Computed values

With r2SCAN, we obtain for the Mössbauer hyperfine parameters of 193Ir in La2IrPdCu in No. 129 a quadrupole splitting (Ir) of 1.48 mm/s, a field gradient Vzz (Ir) of 9.59 ×10²¹ V/m² and a field gradient's asymmetry (Ir) of 0.00.